formula, space group, method, remark, mixing enthalpy with respect to P212121 Ag2GeO3 and P212121 Li2GeO3 [meV/atom]
Ag3LiGe2O6, "P2_1, #4", r2SCAN+D3(BJ), doubtful: the cell and its end members may not have kept one structure, 2.636